Calculated properties

When a Ga atom (bonded to 4 O; 3.46 Å from the defect) at interstitial H (charge -1; as H on metal; nearest metals Ga at 1.6 Å, Zn at 2.9 Å, Zn at 3.1 Å, Ga at 3.2 Å and Zn at 3.4 Å) in a-Ga-Zn-O (cation ratio Ga:Zn = 1:2) is calculated with r2SCAN (remark: not checked against measurements; a learned potential made the glass; usually not the lowest form at this charge; without the cell's charged background, about 0.2 eV higher per unit of positive charge; with the core hole its sign may differ), the initial-state Ga 1s binding energy relative to the average for gallium in the defect-free film is -0.71 eV and the initial-state Ga 1s core-level shift (CLS) from the same atom's binding energy in the pristine structure is 0.06 eV. When gaseous AlMe3(C2H4) (name: (ethylene)trimethylaluminium) is calculated with binary-encounter-Bethe (BEB) theory on G0W0 levels//ωB97X-D3(BJ) (remark: this method missed its lab check), the maximum total electron-impact ionization cross section is 19.1 Å². When a surface Ir atom (bonded to 9 Ir, and to Cl of the adsorbate; 1.2 Å below the adsorbate-free surface's top heavy atom) beside intact adsorbed SiMe2Cl2 on Ir(111), with a quarter layer of O in fcc hollows (2×2) (coverage 0.98 per nm²) is calculated with r²SCAN on r²SCAN+rVV10 geometries (remark: at best metastable, as a reacted form is lower), the net Bader charge of the iridium atom in the ground state is 0.04 e and the QTAIM charge of Ir in the presence of the core hole, including the hole's charge is -0.12 e. We ran PBEsol on r²SCAN geometries on Ti vacancy hopping in Si1 Ti1 (#62) (diffusion of a constituent element, unit-cell lengths b < c < a) (remark: not checked against measurements; activation energies built on it missed their lab check) and found that its activation energy for migration in three dimensions is 3.58 eV. When Pd diffusion via vacancies in Nb1 Si2 (#180) (substitutional on the Nb site, paired with a Nb vacancy, chemical potentials limited by the elemental phases or spontaneous vacancy formation, competing compounds neglected) is calculated with optB86b-vdW on r²SCAN geometries (remark: the same calculation in r2SCAN missed its lab check; an upper bound; diffusion in real samples may be far faster), the activation energy for diffusion including vacancy formation in the niobium-rich limit is 8.04 eV and the activation energy for diffusion including vacancy formation in the silicon-rich limit is 6.44 eV. We ran HSE06+rVV10 on r²SCAN+rVV10 geometries on Hf single atom + V_Se(top) in free-standing GaSe monolayer (remark: not checked against measurements; a trap on the path costs more to leave; from below, a trap on the path costs more to leave; the highest hop lies on one face, not in the crossing; assumes that the spin changes freely; leaving the opening costs more) and found that its through-sheet diffusion barrier from above, starting at the landing site is 2.34 eV and its through-layer migration barrier for an atom landing on the lower face, relative to its landing site is 0.08 eV. We ran r²SCAN molecular dynamics on one impact of a neutral 15 eV Ar atom on TiN(100) surface without adsorbates (along the normal, targeting a point 0.1 Å from the highest Ti, on a line 0.10 Å from Ti 0.2 Å under the top and 0.10 Å from N 2.2 Å under the top, slab at 0 K, depths under the host's highest atom (negative = above)) (remark: one trajectory, not a mean) and found that its projectile nearest-neighbour distance after 1.3 fs is 4.27 Å, its projectile nearest-neighbour distance after 8.9 fs is 3.62 Å, its projectile nearest-neighbour distance after 16.6 fs is 2.97 Å, its projectile nearest-neighbour distance after 24.2 fs is 2.32 Å, its projectile nearest-neighbour distance after 32.7 fs is 1.73 Å and its projectile nearest-neighbour distance after 36.7 fs is 1.66 Å. When the aqueous cleavage of the Si-C bond of SiH-CH2 at a corner of the cage Si4(CH2)6, whose other corners bear H (a cluster model of SiC) by HF (3 further explicit waters, etchant at 1 mol/L, direct path with no adduct) is calculated with r²SCAN-D4/SMD//B3LYP-D4 (remark: this method missed its lab check; the change with temperature is unreliable), the log10 of the pseudo-first-order Eyring rate constant per bond in s⁻¹ at 80 °C and 1 mol/L etchant is -15.5. We ran TASK on an N vacancy near the interface of a Si3N4 layer on the polar faces of Al0.25Ga0.75N (5.9 Å into Al0.25Ga0.75N from interface 2, N-face Al0.25Ga0.75N (000-1) / Si3N4, mixed 2 Al, 2 Ga coordination) (remark: one site in one model; the same calculation in HSE06 missed its lab check) and found that its thermodynamic charge transition level ε(+1/0) referenced to the Al0.25Ga0.75N valence band maximum is 2.98 eV and its thermodynamic charge transition level ε(0/-1) referenced to the Al0.25Ga0.75N valence band maximum is 3.37 eV. We ran r2SCAN on the Sc_{Al}–Si_{Al} center in Al1 N1 (most stable geometry for each charge state) (remark: not checked against measurements) and found that its relaxation volume ΔV_rel of the 0 charge state is 5.8 Å^3, its slope of the defect formation energy versus biaxial strain in the (001) plane (tensile positive) for charge state 0 is -133 meV/%, its rate of change of the formation energy with uniaxial-stress tensile strain along [100], q = 0, lowest value over orientations is -54 meV/% and its maximum ∂E_form/∂ε over orientations, uniaxial tension along [100] with lateral relaxation, charge state 0 is -35 meV/%. We ran HSE06 ΔSCF on an In atom (bonded to 6 O at 1.99 to 2.46 Å; 3.6 Å from the defect's centre; 6.6 Å into the amorphous In3GaZn2O8 from the other interface) at an O vacancy (charge +2; 6.8 Å into the amorphous In3GaZn2O8 from the interface) in a stack of bilayer of a-Al2O3 on top of a-In3GaZn2O8 (remark: atoms' shifts narrowly missed their lab check; one small model of the interface; includes a wider rearrangement of the stack; an unsure alignment) and found that its ΔEB(In 3d) referenced to the average line position inside the a-In3GaZn2O8 layer without the defect is 0.28 eV. We ran r²SCAN + T-matrix and Boltzmann transport on N on Sb's site in AlSb (F-43m) (charge -1, 1 unpaired electron, no free-carrier scattering, 1e20 defects/cm³, 300 K, relaxation-time approximation) (remark: this method missed its lab check on dopants that give free carriers; the defect's scattering is probably a little low; leaves out scattering by the defect's spin or reorientation) and found that its frequency below which phonons carry 50% of the heat is 1.1 THz and its phonon mean free path Λ corresponding to a normalized cumulative thermal conductivity of 50% is 470 nm.